Simulation summary

bare (-111) surface of monoclinic ZrO2, N atom (bonded to H, C and Si, and to Zr of the surface) of intact adsorbed SiH2(NHtBu)2, θ = 0.75 nm⁻² / HSE06 ΔSCF on r2SCAN+rVV10 geometries (remark: its lab check passed, but had no case like this) / core-level N 1s binding energy (from the vacuum level of the adsorbate-free surface, calibrated to one measured line) 403.65 eV
clean Cu(111) surface, N atom (bonded to 2 C and Si) of intact adsorbed SiH2(NEt2)2, θ = 0.67 nm⁻² / RPBE ΔSCF on r2SCAN+rVV10 geometries (remark: its lab check passed, but had no case like this) / core-level N 1s binding energy (from the Fermi level, calibrated to one measured line) 398.33 eV